With r²SCAN on HSE06 geometries, we obtain for Ba on Hf's site next to a vacancy of O in monoclinic HfO2 in P21/c (charge +1, spin 1/2, on the O site with 3 Hf at a mean 2.08 Å, about C1 symmetry, nucleus: Hf with 7 O at 2.05 to 2.26 Å, 2.25 Å from the atom with the most spin) (remark: this charge is never the stable one; the isotropic part lacks core polarization) an isotropic component of the ¹⁷⁷Hf hyperfine tensor of -11.5 MHz and a dipolar ¹⁷⁷Hf hyperfine coupling constant T (A∥ = a_iso + 2T) of 0.33 MHz. With DD-PBE0 on HSE06 geometries, we obtain for the Ti–F complex (TiHf–FO) in hafnium zirconium oxide (HfZrO4) in Pc (polar orthorhombic phase, Hf and Zr in alternate (001) planes, charge +2, spin 1/2, on the O site with 1 Hf and 2 Zr at a mean 2.11 Å, about C1 symmetry, nucleus: Hf with 7 O at 2.11 to 2.22 Å, 2.16 Å from the atom with the most spin) (remark: hardly checked against measurements for such a metal; the isotropic part lacks core polarization) an isotropic component of the ¹⁷⁷Hf hyperfine tensor of -14.4 MHz and a dipolar ¹⁷⁷Hf hyperfine coupling constant T (A∥ = a_iso + 2T) of -0.48 MHz. With r²SCAN on HSE06 geometries, we obtain for the vacancy–F complex (VHf–FO) in HfSiO4 in I41/amd (charge 0, spin 1/2, about C1 symmetry, nucleus: Hf with 8 O at 1.97 to 2.39 Å, 2.39 Å from the atom with the most spin) (remark: this charge is never the stable one; the isotropic part lacks core polarization) an isotropic component of the ¹⁷⁷Hf hyperfine tensor of -11.0 MHz and a dipolar ¹⁷⁷Hf hyperfine coupling constant T (A∥ = a_iso + 2T) of -0.49 MHz.